DFT results

According to r2SCAN ΔSCF on r2SCAN+rVV10 geometries, an O atom (in Cl2HfO; bonded to Hf; accepting an H bond from O) of the adsorbed product of the step O-HfCl3* + O → O-HfOCl2* + Cl (earlier: HfCl4 binds at O-H and loses Cl as HCl) on α-cristobalite SiO₂(101) with 4.9 Q³ silanols/nm² (areal coverage of 0.61 per square nanometer) (remark: not checked against measurements; the product may have lower forms; about the mean of a spin-split line) has an initial-state component of the O 1s binding energy shift with respect to O coordinated by 2 H atoms in gaseous H₂O of 1.26 eV.
At the DFT-r2SCAN level, H_i near the a-HfO₂/a-InGa₃Zn₂O₈ interface (3.3 Å into the amorphous InGa3Zn2O8 from interface 2, bonded to 1 O at charge +1, bonded to 1 O at charge -1, Fermi level at the VBM of amorphous InGa3Zn2O8, against H2 molecules) (remark: one site in one model; includes a wider rearrangement of the stack; the H stays a proton, with its electrons on the stack's own atoms; not converged with the cell's size; not checked against measurements) shows a formation energy (q = -1) of 2.99 eV.
According to ωB97M-V//r2SCAN+rVV10, the reaction O-TaCl4* + H2O → O-TaCl3(OH)* + HCl (co-reactant's ligand exchange; following O-H* + TaCl5 → O-TaCl4* + HCl; the grafted Ta is bonded to one O and one OH of the surface) on a-InGaZnO₄ surface, OH coverage 6.9 nm⁻² (1.16 nm² slab cell) (remark: not checked against measurements; one patch of a glass that a learned potential made; other bonds change too) has a precursor-state adsorption energy before reaction (negative = bound) of -1.14 eV.
According to ωB97X-D3(BJ), the gas-phase ligand-exchange reaction NbBr₅ + Al(CH₃)₂Cl → NbBr₄Cl + Al(CH₃)₂Br has a first reactant's reacting Nb–Br bond length of 2.45 Å, a Mayer bond order in reactant 1 of the Nb–Br bond involved in the reaction of 1.16, a Nb Hirshfeld charge (first reactant) of 0.61 e, a length of the aluminum–chlorine bond that reacts in the second reactant of 2.11 Å, an Al–Cl Mayer bond order in the second reactant (reacting bond) of 1.14 and a net atomic charge of Al in the second reactant from Hirshfeld analysis of 0.58 e.
According to DFT-r2SCAN, the point defect Irᵢ in wurtzite GaN in #186 (total magnetization (μB): 1 for q = +2, 0 for q = +1) (remark: one charge is never the lowest (negative U); such values missed their lab check) has a relaxation energy in charge state +2, from the equilibrium geometry of charge state +1 of 0.50 eV, an electron–phonon coupling strength (Huang–Rhys factor) in charge state +2, from the geometry of charge state +1 of 12, a ħΩ (charge +2, +2/+1 configuration coordinate) of 35 meV, a relaxation energy in charge state +1, from the equilibrium geometry of charge state +2 of 0.57 eV, an electron–phonon coupling strength (Huang–Rhys factor) in charge state +1, from the geometry of charge state +2 of 12 and a ħΩ (charge +1, +2/+1 configuration coordinate) of 41 meV.
According to PBEsol on r2SCAN+rVV10 geometries, a free-standing Hf₀.₅Zr₀.₅O₂ slab (parent phase: monoclinic P21/c, orientation: (111), cation layers: 3) (Hf and Zr planes interleaved one by one, at the film's relaxed in-plane lattice constants, as-cut reference areas, both faces bare) (remark: not checked against measurements) has a specific surface energy (mean of both faces) of 1.22 J/m², an E − E(bulk monoclinic P21/c) of 623.2 meV per cation and a magnitude of the vacuum-level step across the film of 0.00 eV.
According to HSE06 ΔSCF on r2SCAN+rVV10 geometries, a surface Hf atom (bonded to 4 O and 4 F; 2.7 Å below the adsorbate-free surface's top heavy atom; one of 3 alike) beside intact adsorbed aniline on surface-fluorinated (1̄11)-oriented monoclinic HfO₂ (fluorine areal density 18.3 nm⁻²) (areal coverage of 0.76 per square nanometer) (remark: its lab check passed, but had no case like this; the surface is metastable, as it has a lower form; its calibration, in a metal, may not carry over; a bond of the surface opens; less sure for a transition metal in a compound) has a Hf 4f7/2 BE (vs. E_vac of the adsorbate-free surface, one-point calibration to experiment) of 24.79 eV.
At the r2SCAN (VASP) level, As on Ga's site at the intrinsic stacking fault on (111) in GaAs in F-43m (charge 0) shows a relaxation volume at a bulk-like site far from the fault plane of 11.2 Å³.
At the RPBE-D3//r2SCAN+rVV10 level, B2H6 adsorbed on amorphous Al2O3 with 7.2 OH per nm² (coverage 0.90 per nm², intact) (remark: not checked against measurements; one small patch, and a learned potential made the glass; the surface is metastable, as it has a lower form; at best metastable, as a reacted form is lower in r2SCAN+rVV10) shows an energy of adsorption, negative when adsorption is favorable of -0.47 eV.
At the scalar-relativistic ωB97M-V level, an isolated pair of neutral B and S atoms (lowest electronic state found, head-on collision, by centre-of-mass energy) (remark: not checked against measurements) shows a classical turning point at 1000 eV of 0.2831 Å and a classical turning point at 3000 eV of 0.1562 Å.
According to DD-RSH-CAM, interstitial H in wurtzite CdS in P63mc (remark: this method missed its lab check) has a (+1/-1) defect level above the top of the valence band of 2.55 eV and a (+1/-1) defect level below the bottom of the conduction band of 0.26 eV.
According to RPBE, the Σ11(113)[11̄0] symmetric tilt boundary in an fcc Cu bicrystal (remark: the same calculation in r2SCAN missed its lab check) has an E_GB of 0.282 J/m².